{"compound": "Hf2AgN", "space_group": "Cmcm", "method": "DFT (r2SCAN)", "number of electrons in occupied 5d states per Hf atom": 2.8, "occupied Hf 5d band center relative to the Fermi level [eV]": -2.93, "number of electrons in occupied 4d states per Ag atom": 9.7, "occupied Ag 4d band center relative to the Fermi level [eV]": -5.27, "number of electrons in occupied 2p states per N atom": 4.0, "occupied N 2p band center relative to the Fermi level [eV]": -5.75}